Computed values

With RPBE + transition-state theory with r2SCAN vibrations, we obtain for the Si adatom on Lu-terminated CrB-type LuSi(010) (ideal cut, lowest-energy termination) (remark: the same calculation in r2SCAN missed its lab check on pure metals' adatoms; this ideal face wouldn't be stable in equilibrium) a decimal logarithm of the defect diffusivity in cm²/s for surface migration across [001] at 300 °C of -18.4.
Calculations on the Ru adatom on Ru/Si-terminated Pnma Ru2Si(010) (ideal cut) with r2SCAN + transition-state theory with r2SCAN vibrations (remark: this method missed its lab check on pure metals' adatoms; its lowest form is Ru on Si's site plus Si adatom; may include the magnetism of the slab's underside; uses lower magnetic states in which it wasn't relaxed; this ideal face wouldn't be stable in equilibrium) yield a decimal logarithm of the defect diffusivity in cm²/s for surface migration across [100] at 300 °C of -9.6, a common logarithm of the surface mass-transport product δD (cm³/s) across [100] in stoichiometric material at 100 °C of -39.6, a common logarithm of the surface mass-transport product δD (cm³/s) across [100] in stoichiometric material at 300 °C of -28.7 and a common logarithm of the surface mass-transport product δD (cm³/s) across [100] in stoichiometric material at 400 °C of -25.6.
Calculations on an adatom of silicon on C49 ZrSi₂(001) with both Si and Zr in the outermost layer (unreconstructed surface) with PBEsol + transition-state theory with r2SCAN vibrations (remark: the same calculation in r2SCAN missed its lab check on pure metals' adatoms; a lower path may exist; this ideal face wouldn't be stable in equilibrium) yield a decimal logarithm of the defect diffusivity in cm²/s for surface migration across [100] at 300 °C of -17.3.
With r2SCAN + transition-state theory with r2SCAN vibrations, we obtain for the Si adatom on Si-terminated MnP-type PdSi(100) (ideal cut) (remark: this method missed its lab check on pure metals' adatoms; a lower path may exist; another, rearranged cut of this plane is lower; this ideal face wouldn't be stable in equilibrium) a decimal logarithm of the defect diffusivity in cm²/s for surface migration across [010] at 300 °C of -7.3.
With RPBE + transition-state theory with r2SCAN vibrations, we obtain for the palladium self-interstitial in Al₃Pd₂ [P3̄m1] (remark: the same calculation in r2SCAN missed its lab check on diffusion in compounds) a lg D of the defect itself, ⊥ c, 300 °C, D in cm² s⁻¹ of -17.1.
With RPBE + transition-state theory with r2SCAN vibrations, we obtain for a vacancy on the silicon sublattice in yttrium monosilicide [Cmcm] (remark: the same calculation in r2SCAN missed its lab check on diffusion in compounds; a lower path may exist) a log10 D_d ∥ a (defect diffusivity in cm²/s, T = 300 °C) of -34.0.
Calculations on a vacant Li site on the Al–Li-terminated (110) surface of Al₃Li in the cubic L12 phase (as-cleaved surface cell kept, top atoms shifted to the lowest minimum found) with r2SCAN + transition-state theory with r2SCAN vibrations (remark: this method missed its lab check on pure metals' adatoms; this form of the face wouldn't be stable in equilibrium) yield a decimal logarithm of the defect diffusivity in cm²/s for surface migration along [001] at 300 °C of -4.5, a lg(δD) for surface mass transport parallel to [001], δD in cm³/s, T = 100 °C, stoichiometric crystal of -21.5, a lg(δD) for surface mass transport parallel to [001], δD in cm³/s, T = 300 °C, stoichiometric crystal of -17.3 and a lg(δD) for surface mass transport parallel to [001], δD in cm³/s, T = 400 °C, stoichiometric crystal of -16.1.
With PBEsol + transition-state theory with r2SCAN vibrations, we obtain for the Rh adatom on Al-terminated CsCl-type RhAl(111) (ideal cut, lowest-energy termination) (remark: the same calculation in r2SCAN missed its lab check on pure metals' adatoms; this ideal face wouldn't be stable in equilibrium) a log₁₀(D_d / cm² s⁻¹) at 300 °C of -21.6, a log10 of the surface mass-transport diffusivity δD (cm³/s) at 100 °C, stoichiometric crystal of -43.9, a log10 of the surface mass-transport diffusivity δD (cm³/s) at 300 °C, stoichiometric crystal of -31.9 and a log10 of the surface mass-transport diffusivity δD (cm³/s) at 400 °C, stoichiometric crystal of -28.5.
Calculations on the silicon self-interstitial in dihafnium silicide [I4/mcm] with PBEsol + transition-state theory with r2SCAN vibrations (remark: the same calculation in r2SCAN missed its lab check on diffusion in compounds) yield a log10 D_d ∥ c (defect diffusivity in cm²/s, T = 300 °C) of -6.5.
Calculations on the Si adatom on the Ru/Si-terminated (110) surface of CsCl-type RuSi (unreconstructed surface) with PBEsol + transition-state theory with r2SCAN vibrations (remark: the same calculation in r2SCAN missed its lab check on pure metals' adatoms) yield a decimal logarithm of the defect diffusivity in cm²/s for surface migration across [001] at 300 °C of -6.2, a common logarithm of the surface mass-transport product δD (cm³/s) across [001] in stoichiometric material at 100 °C of -20.8, a common logarithm of the surface mass-transport product δD (cm³/s) across [001] in stoichiometric material at 300 °C of -17.1 and a common logarithm of the surface mass-transport product δD (cm³/s) across [001] in stoichiometric material at 400 °C of -16.0.
With r2SCAN + transition-state theory with r2SCAN vibrations, we obtain for the aluminum self-interstitial in AlSc [Pm3̄m] (remark: this method missed its lab check on diffusion in compounds) a log10(D_defect / cm² s⁻¹) at 300 °C of -9.7.
Calculations on interstitial Pd in Pd2Si [P-62m] with RPBE + transition-state theory with r2SCAN vibrations (remark: the same calculation in r2SCAN missed its lab check on diffusion in compounds; the vibrations may not be converged with the k-points; the crystal distorts easily, so it may depend on the cell; may be far off, as the crystal is nearly unstable; an unusually small prefactor, for which the harmonic approximation is untested) yield a log10 D_d ∥ c (defect diffusivity in cm²/s, T = 300 °C) of -12.6.